When SmCoGe in P4/nmm is calculated with DFT-PBEsol, the calculated band gap is 0.00 eV.

When Ni1 O1 Te1 in P4/nmm is calculated with DFT (LDA), the calculated band gap is 0.00 eV.

We ran DFT-HSE06 on Al1 Co5 Cu1 in I4mm (+0.8% biaxial strain in the (001) plane) (remark: doubtful: the cell isn't fully relaxed) and found that its calculated band gap is 0.00 eV.

When Ga1 Nb2 Sn3 in Fdd2 (on the lattice of Nb2Sn3Pb) is calculated with DFT-PBEsol, the calculated band gap is 0.00 eV.

When ordered La2Si0.5Ge0.5Br2 in P2/m (+2.4% shear strain between [100] and [010]) is calculated with rev-vdW-DF2, the calculated band gap is 0.27 eV.

We ran WC on MgCdGe in F-43m (+2.25% uniaxial strain along [111]) and found that its calculated band gap is 0.00 eV.

We ran SCAN+rVV10 on C6H8I4Hg2N2 in P-1 (at 8 GPa) and found that its calculated band gap is 1.45 eV.

We ran HISS on C14H4S12 in P-1 (at 2 GPa) and found that its calculated band gap is 2.10 eV.

When Ga5BN5P in Cm is calculated with DFT-HSE06, the calculated band gap is 0.83 eV.

We ran PBEsol+DMFT on Ag3 Co1 Ni4 in P4mm (+1.5% biaxial strain in the (100) plane) and found that its calculated band gap is 0.00 eV.

We ran DFT (LDA) on Cu3 V2 in I4/mmm and found that its calculated band gap is 0.00 eV.

We ran LAK on Ni1 Pt1 W2 in Pmmm and found that its calculated band gap is 0.00 eV.

When Ba2 Nb1 O6 Ti1 in P4/mmm (+3.38% shear strain between [100] and [001]) is calculated with DFT-PBEsol, the calculated band gap is 0.00 eV.

We ran mBEEF on Ag1 Au1 Sr1 in C2/m and found that its calculated band gap is 0.00 eV.

We ran B3LYP on Be1 Ge2 Hg1 P4 in Aem2 and found that its calculated band gap is 1.68 eV.

When ordered Cd0.5Zn0.5Se0.25Te0.75 in Fmm2 (Fmm2 order) is calculated with HSEsol, the calculated band gap is 1.49 eV.